Calculated properties

WC gives a neutral O vacancy (site 5 of 12) in ZnV2O4 (P3m1) (42-atom cell) a density of states within about 0.4 eV of the Fermi energy of 0.586 states/eV per atom, a degree of spin polarisation around E<sub>F</sub> of 81.34 %, a cell spin magnetic moment of 23.79 μ_B and a largest on-site spin moment of 1.883 μ_B.

GGA-PBEsol gives In at the Ge position (InGe) (next to 1 C) in Ge<sub>2</sub>Si<sub>3</sub>C<sub>5</sub> (No. 1) (1 out of 8) a density of states within about 0.4 eV of the Fermi energy of 0.115 states/eV per atom.

HISS predicts that Y at the Ca position (YCa) in Ca<sub>2</sub>MgCu<sub>4</sub>Si<sub>3</sub> (No. 21) (1 out of 6) has a density of states within about 0.4 eV of the Fermi energy of 0.320 states/eV per atom.

GGA-PBEsol predicts that SiSnBi (Cm) (remark: doubtful) has a density of states within about 0.4 eV of the Fermi energy of 0.497 states/eV per atom.

r²SCAN predicts that YNiCuZn (No. 160) has a density of states within about 0.4 eV of the Fermi energy of 0.542 states/eV per atom.

WC gives D88 pentatitanium trisilicide a density of states within about 0.4 eV of the Fermi energy of 0.721 states/eV per atom.

HSE gives Sc<sub>5</sub>As<sub>3</sub> (No. 193) a density of states within about 0.4 eV of the Fermi energy of 0.565 states/eV per atom.

r²SCAN predicts that Mn substituting for Ru in RuCo2NiAl4 (P4/mmm) (1 in 4) (remark: doubtful: the cells may be in different spin or electronic states, so their differences needn't come from the stated change) has a density of states within about 0.4 eV of the Fermi energy of 0.319 states/eV per atom.

LDA gives D019 Ti<sub>3</sub>Sn a density of states within about 0.4 eV of the Fermi energy of 1.267 states/eV per atom.

r²SCAN gives Hf5Bi4 (I4/m) a density of states within about 0.4 eV of the Fermi energy of 0.872 states/eV per atom.

r²SCAN predicts that Pd<sub>4</sub>Hg<sub>3</sub> (No. 71) has a density of states within about 0.4 eV of the Fermi energy of 0.338 states/eV per atom, a Hill-averaged shear modulus G<sub>H</sub> of 28.35 GPa, a Young's modulus E in the Hill approximation of 79.44 GPa, a Poisson's ratio (Voigt–Reuss–Hill average) of 0.401, a polycrystalline longitudinal sound velocity of 3.472 km s⁻¹ and a transverse acoustic velocity v<sub>T</sub> in polycrystalline form of 1.411 km s⁻¹.

HSE gives Sb<sub>4</sub>SeTe<sub>5</sub> (No. 44) (remark: doubtful: the cells may differ in a second way, such as a distortion that only some of them made, so their differences needn't come from the stated change) a density of states within about 0.4 eV of the Fermi energy of 0.509 states/eV per atom.

r²SCAN predicts that FeCoAl12 (Amm2) has a density of states within about 0.4 eV of the Fermi energy of 0.353 states/eV per atom.

SOGGA11 gives Bi at the Ni position (BiNi) in nickel disilicide (NiSi<sub>2</sub>) (No. 225) (1 out of 16) a density of states within about 0.4 eV of the Fermi energy of 0.407 states/eV per atom.

r²SCAN gives a neutral Gd vacancy in BaGdO3 (R-3c) (30-atom cell) a density of states within about 0.4 eV of the Fermi energy of 0.437 states/eV per atom, a degree of spin polarisation around E<sub>F</sub> of 93.70 %, a cell spin magnetic moment of 26 μ_B and a largest on-site spin moment of 6.565 μ_B.

rev-vdW-DF2 gives KRbLiHgF<sub>6</sub> (No. 216) a density of states within about 0.4 eV of the Fermi energy of 0.455 states/eV per atom.

HISS predicts that a neutral Ag vacancy defect (VAg) (site 1 of 3) in La<sub>4</sub>PdAg<sub>3</sub> (No. 25) (calculated in a cell of 32 atoms) has a density of states within about 0.4 eV of the Fermi energy of 0.776 states/eV per atom.

HSE gives a neutral O vacancy defect (VO) (next to 2 Ir and 1 Ru) in RuIr<sub>3</sub>O<sub>8</sub> (No. 148) (calculated in a cell of 24 atoms) a density of states within about 0.4 eV of the Fermi energy of 0.389 states/eV per atom.

r²SCAN gives a neutral Ag-on-In antisite defect (AgIn) (next to 9 Ag and 3 In) in Ag<sub>5</sub>In<sub>4</sub> (No. 2) (calculated in a cell of 36 atoms) a density of states within about 0.4 eV of the Fermi energy of 0.316 states/eV per atom.

GGA-PBEsol gives Cu substituting for Rh (next to 6 Lu and 3 Sn) in LuRhSn (P31m) (1 in 9) a density of states within about 0.4 eV of the Fermi energy of 0.488 states/eV per atom.

N12 predicts that TiTa<sub>3</sub>W<sub>2</sub>N<sub>6</sub> (No. 156) has a density of states within about 0.4 eV of the Fermi energy of 0.378 states/eV per atom and a largest on-site spin moment of 0.000 μ_B.

GGA-PBEsol predicts that Br at the Te position (BrTe) in Zr<sub>6</sub>RuTe<sub>2</sub> (No. 157) (1 out of 6) has a density of states within about 0.4 eV of the Fermi energy of 0.814 states/eV per atom.

GGA-PBEsol gives YPd<sub>2</sub>Al<sub>3</sub> (No. 191) a density of states within about 0.4 eV of the Fermi energy of 0.412 states/eV per atom.

HSE gives In<sub>2</sub>BiSb (No. 99) a density of states within about 0.4 eV of the Fermi energy of 0.265 states/eV per atom.

MS-PBEl gives Sb at the Si position (SbSi) in LiNi<sub>2</sub>Si (No. 225) (1 out of 8) a density of states within about 0.4 eV of the Fermi energy of 0.553 states/eV per atom.

r²SCAN gives Sc at the Zr position (ScZr) in Mg<sub>3</sub>ZrCu<sub>4</sub> (No. 166) (1 out of 4) a density of states within about 0.4 eV of the Fermi energy of 0.422 states/eV per atom.

LDA predicts that a neutral Ca-on-Sn antisite in CaZnSn (F-43m) (24-atom cell) has a density of states within about 0.4 eV of the Fermi energy of 0.304 states/eV per atom.

r²SCAN gives Zr<sub>5</sub>Pb<sub>3</sub>S (No. 193) a density of states within about 0.4 eV of the Fermi energy of 0.510 states/eV per atom.

HSE gives Ag at the Mo position (AgMo) in cubic perovskite BaMoO<sub>3</sub> (1 out of 8) a density of states within about 0.4 eV of the Fermi energy of 0.369 states/eV per atom.

r²SCAN gives Hf at the Zr position (HfZr) in ZrCo<sub>2</sub>Al (No. 225) (1 out of 8) a density of states within about 0.4 eV of the Fermi energy of 0.417 states/eV per atom, a degree of spin polarisation around E<sub>F</sub> of 61.02 %, a cell spin magnetic moment of 8.002 μ_B and a largest on-site spin moment of 0.798 μ_B.

GGA-PBEsol predicts that a neutral Au vacancy defect (VAu) in La<sub>2</sub>AuCu<sub>2</sub> (No. 127) (calculated in a cell of 30 atoms) has a density of states within about 0.4 eV of the Fermi energy of 0.803 states/eV per atom.

r²SCAN gives S at the O position (SO) (site 4 of 9) in YZr<sub>4</sub>O<sub>9</sub> (No. 1) (S doping level: 11.1%) a density of states within about 0.4 eV of the Fermi energy of 0.257 states/eV per atom.